## Sb(N3)Cl4 [P21/c]
DD-r²SCANH with spin-orbit coupling results
Eg^dir − Eg (DD-r2SCANH): 0.05 eV

## CuNbO3 [C2/m]
DD-r²SCANH with spin-orbit coupling results
Eg^dir − Eg (DD-r2SCANH): 0.04 eV

## BiVO4 [Pnna]
DD-r²SCANH with spin-orbit coupling results
Eg^dir − Eg (DD-r2SCANH): 0.19 eV

## Ca2Ge3O8 [C2/m]
DD-r²SCANH with spin-orbit coupling results
Eg^dir − Eg (DD-r2SCANH): 0.32 eV

## magnesium hafnate (MgHfO3) [R-3]
DD-r²SCANH with spin-orbit coupling results
Eg^dir − Eg (DD-r2SCANH): 0.04 eV

## Mg2GaSbN4 [Pmn21]
DD-r²SCANH with spin-orbit coupling results
Eg^dir − Eg (DD-r2SCANH): 0.00 eV

## BiGaO3 [Pcca]
DD-r²SCANH with spin-orbit coupling results
Eg^dir − Eg (DD-r2SCANH): 0.07 eV

## HgAs2O6 [P-31m]
DD-r²SCANH with spin-orbit coupling results
Eg^dir − Eg (DD-r2SCANH): 0.85 eV

## Cu2CdSiTe2S2 [C2]
DD-r²SCANH with spin-orbit coupling results
Eg^dir − Eg (DD-r2SCANH): 0.00 eV

## Al4B6O15 [R3]
DD-r²SCANH results
Eg^dir − Eg (DD-r2SCANH): 0.19 eV

## zinc diselenide (ZnSe2) [P-421m]
DD-r²SCANH with spin-orbit coupling results
Eg^dir − Eg (DD-r2SCANH): 0.44 eV

## titanite (calcium titanium silicate) [C2/c]
DD-r²SCANH results
Eg^dir − Eg (DD-r2SCANH): 0.08 eV